Simulation summary

Task: estimate the RPBE//r2SCAN+rVV10 result for the reaction O-H* + O-Si(OEt)3* → (O)2Si(OEt)2* + EtOH (later ligand exchange; following O-H* + Si(OEt)4 → O-Si(OEt)3* + EtOH; the grafted Si is bonded to one O of the surface) on a-SiO2 surface, OH coverage 4.1 nm⁻² (1.45 nm² cell) (remark: r2SCAN+rVV10 missed its lab check on barriers; one patch of a glass that a learned potential made).
Answer: energy barrier 1.57 eV and barrier for the back reaction of the adsorbed products 0.79 eV

Task: estimate the ωB97M-V//r2SCAN+rVV10 result for the etch step (*Ge)2(*GeH)SiF + HF(g) + H2O(g) → (*Ge)2SiF2 + *GeH2 + H2O(g) (HF breaking the Si-Ge dimer bond, with H2O as the proton's relay; Ge in place of three of the site's Si neighbours) on Si(100) 2×1 with both atoms of every dimer bearing one H (1.18 nm² cell) (remark: r2SCAN+rVV10 missed its lab check on barriers; a higher saddle may lie on the way; a lower path may exist; the saddle covers only a later part of the step).
Answer: activation energy from the adsorbed state 0.93 eV and transition-state energy relative to the separated reactants 0.17 eV